compound	space group	case	theory	result
MnF4	Pna21, orthorhombic	-	r2SCAN+U	maximum atomic magnetic moment μ_max 2.35 μB; μ_0M_s 0.00 T; magnetic energy difference ΔE = E_other − E_FM (lowest-energy other order) -4 meV per magnetic atom
AlNaS2	Pna21, orthorhombic	-	r2SCAN+rVV10	highest piezoelectric coupling k² for thickness-longitudinal vibration 15.1 %; maximum longitudinal piezoelectric constant e_33 0.77 C/m2; max. clamped-film piezoelectric constant e31,f 1.06 C/m2; maximum energy harvesting figure of merit e31,f²/ε 14.6 GPa; maximum thickness-shear mode (TSM) coupling k² 25.3 %
Sn4InBa	P6/mmm, hexagonal	wavelength: 800, thickness: 10	GGA-PBEsol	b* value 1; chroma C* 1; solar absorptivity of a planar surface 26 %; visible light transmittance of a film 10 nm thick 17 %; hyperbolic bandwidth 0.00 eV; reflectance contrast between polarisations at 800 nm 30 points
Zr2As3Se	P4mm, tetragonal	-	r2SCAN+rVV10	crystal density 6.96 g/cc; formation energy with respect to competing phases 33 meV per atom; cohesive energy E_c 5.09 eV atom⁻¹; density of states at the Fermi level 0.20 per eV per atom
Mg2LiSbTe	P3m1, trigonal	-	r²SCAN	high-frequency relative permittivity 8.23
Zn2CaP2	P-3m1, trigonal	-	r²SCAN	high-frequency relative permittivity 9.65
Ag44O15	P2/m, monoclinic	-	r²SCAN	crystal density 9.24 g/cc; formation energy with respect to competing phases 7 meV per atom; cohesive energy E_c 2.98 eV atom⁻¹; density of states at the Fermi level 0.15 per eV per atom
CCl4	P-43m, cubic	-	optB86b-vdW	volume per atom 27.8 A^3/atom
TiNaON	Pbcm, orthorhombic	-	r²SCAN	electron DOS mass 1.01 m_e; lightest principal electron mass 0.12 m_e; energy of the next band above the CBM at the same k-point, relative to the CBM 2.09 eV; hole density-of-states effective mass 0.72 m_e; smallest principal effective mass of holes 0.12 m_e; splitting between the top two valence bands at the VBM 1.06 eV
CaIn7N2	P-3m1	-	r2SCAN+rVV10	maximum plasma frequency over all directions 5.33 eV; plasma frequency anisotropy (ω_p,max − ω_p,min) 3.88 eV
Mg2TlGa	Fm-3m	-	GGA-PBEsol	E_f -0.08 eV atom⁻¹
NbNaS6	Cc, monoclinic	-	r²SCAN	magnetic moment per atom 0.00 μ_B/atom